Calculated properties

## tetragonal intermetallic SrMgPt2Al (#119), lattice fixed to that of CaMgPt2Al
r2SCAN+SOC results
N(E) within ~0.2 eV of EF: 0.367 states/eV per atom

## ZrVSe2Te2 (P2/m)
hybrid DFT (HSE06) results
N(E) within ~0.2 eV of EF: 0.234 states/eV per atom
spin polarisation near the Fermi level: 37.36 %
highest spin magnetic moment among all atomic sites: 1.862 μ_B

## tetragonal intermetallic TaNbPd2 (#123)
hybrid DFT (HSE06) results
N(E) within ~0.2 eV of EF: 0.647 states/eV per atom

## tetragonal intermetallic Ta2Mo (#123)
SCAN results
N(E) within ~0.2 eV of EF: 0.875 states/eV per atom

## tetragonal intermetallic ZrAgZnIn (#99)
DFT-LDA results
N(E) within ~0.2 eV of EF: 0.457 states/eV per atom
Fermi-surface average of vF: 5.333 10⁵ m/s

## hexagonal intermetallic Cu3Sn (#194), under biaxial strain of -1% in the (0001) plane
DFT (r2SCAN) results
remark: doubtful
N(E) within ~0.2 eV of EF: 0.282 states/eV per atom
E_strain: 1.804 meV per atom

## LaYSbC2 (I4mm), on the lattice of LaYSbO2
DFT-LDA results
N(E) within ~0.2 eV of EF: 0.930 states/eV per atom

## hexagonal rhodium arsenide RhAs (#194), lattice fixed to that of RhSb
hybrid DFT (HSE06) results
N(E) within ~0.2 eV of EF: 0.538 states/eV per atom
Fermi-surface average of vF: 7.061 10⁵ m/s

## tetragonal intermetallic HfTiTaSn (#99)
DFT (PBEsol) results
N(E) within ~0.2 eV of EF: 0.672 states/eV per atom
Fermi-surface average of vF: 3.738 10⁵ m/s
Hill shear modulus: 56.71 GPa
VRH Young's modulus: 149.3 GPa
single-crystal elastic constant C11: 178.7 GPa
single-crystal elastic constant C12: 130.4 GPa

## rhombohedral intermetallic BaInCu2 (#160)
r2SCAN+D3(BJ) results
N(E) within ~0.2 eV of EF: 0.515 states/eV per atom
Fermi-surface average of vF: 5.030 10⁵ m/s

## BaZnIn (C2/m)
optB88-vdW results
N(E) within ~0.2 eV of EF: 0.782 states/eV per atom

## tetragonal intermetallic BaAgGa3 (#107), ε_biax = +2.4% in the (001) plane, all other strains zero
BLYP results
N(E) within ~0.2 eV of EF: 0.520 states/eV per atom
E_strain: 6.122 meV per atom
mean in-plane normal stress in the tension-positive convention: 1.617 GPa

## cubic K (#229), under biaxial strain of +1% in the (001) plane
AM05 results
N(E) within ~0.2 eV of EF: 0.757 states/eV per atom
Fermi-surface average of vF: 8.244 10⁵ m/s
E_strain: 0.122 meV per atom
mean in-plane normal stress in the tension-positive convention: 0.035 GPa

## L10 NiFe (#123), shear strain of +3.6% between the [001] and [100] directions
DFT (PBEsol) results
N(E) within ~0.2 eV of EF: 0.636 states/eV per atom
Fermi-surface average of vF: 4.486 10⁵ m/s
spin polarisation near the Fermi level: -33.52 %
highest spin magnetic moment among all atomic sites: 2.608 μ_B
E_strain: 6.371 meV per atom
stress in shear: 5.172 GPa
experiment: unstrained Fe0.5Ni0.5 (alloy, Fm-3m): ordered moment 2.6 μB (for Fe, neutron diffraction and magnetometry)

## ZrTiZn2Si4 (P4mm), on the lattice of ZrTiCu2Si4
HSE03 results
N(E) within ~0.2 eV of EF: 0.287 states/eV per atom

## BaNiZnAl2 (I4mm)
DFT (PBEsol) results
N(E) within ~0.2 eV of EF: 0.768 states/eV per atom
Hill shear modulus: 20.50 GPa
VRH Young's modulus: 54.84 GPa
single-crystal elastic constant C11: 84.31 GPa
single-crystal elastic constant C12: 43.56 GPa
single-crystal elastic constant C13: 46.68 GPa